{"compound": "pyridine adsorbed on α-cristobalite SiO2(101) with 4.9 single silanols per nm²", "system": "molecular adsorbate, areal density 0.61 nm⁻²", "method": "r²SCAN+rVV10", "deformation energy of the surface [eV]": 0.29, "deformation energy of the adsorbate [eV]": 0.01, "interaction energy of the deformed adsorbate and surface [eV]": -1.18, "nonlocal dispersion term of the adsorption energy [eV]": -0.25}